Within r2SCAN and r2SCAN+rVV10, K2LaCl5 (Pnma) is found to have a static k value of 7.
CaLa2Se4 (I-42d, No. 122) was studied in r2SCAN and r2SCAN+rVV10, where its static k value equals 20.
Ba2In5As5 (Pnma, No. 62) was studied in r2SCAN and r2SCAN+rVV10, where its static k value equals 22.
Within r2SCAN meta-GGA, SrCaSi2P4 (I-4, No. 82) is found to have a static k value of 18.
CsHoS2 (R-3m, No. 166) was studied in r2SCAN and r2SCAN+rVV10, where its static k value equals 12.
brucite-type cadmium dihydroxide was studied in r2SCAN and r2SCAN+rVV10, where its static k value equals 8.
Within r2SCAN meta-GGA, Zn2SnGeAs4 (I-4, No. 82) is found to have a static k value of 16.
Within r2SCAN and r2SCAN+rVV10, Ag2AsPSe4 (P1, No. 1) is found to have a static k value of 10.